At the DFT-HSE06 level, GaAlTe3 [Cc] shows a mean distance from Te to its 2 nearest neighbours of 2.631 Å.
According to HSE06+D3, Sb2SnTe3Se2 [P1] has a mean distance from Te to its 2 nearest neighbours of 2.790 Å.